compound	system	method	remark	ΔE_ads for the molecularly adsorbed state (negative = stable) [eV]
a-HfO2 (6.7 OH/nm²)	tetrakis(dimethylamido)hafnium adsorbed on a full inhibitor layer of dichlorodimethylsilane (bound by SiMe2Cl2 + H* → SiC2H6Cl* + HCl; 3.3 per nm²), simulation cell cross-section 1.19 nm²	ωB97M-V//r2SCAN+rVV10	not checked against measurements; one patch of a glass that a learned potential made	-0.93